HfSnGe2O8 (P2/m) by rSCAN (remark: doubtful: it includes the strain energy of another functional's geometry) => energy of mixing from HfSn3O8 and HfGe3O8 in the P2/m structure 26.61 meV/atom